Calculated properties

TiNF₂ on N/Ti-terminated TiN(100)
functional: rev-vdW-DF2
shortest Ti–N bond length between adsorbate and surface: 1.96 angstrom
nearest-neighbour distance from adsorbate Ti to surface Ti: 2.74 angstrom
shortest F–Ti bond length between adsorbate and surface: 2.19 angstrom
shortest N–Ti bond length between adsorbate and surface: 1.89 angstrom
d_Ti–F of the adsorbed species: 1.95 angstrom
d_Ti–N of the adsorbed species: 1.72 angstrom